DFT results

DFT (r2SCAN) predicts that La3In2Ga (P-3m1) has a mean atomic volume of 29.6 Å³ per atom.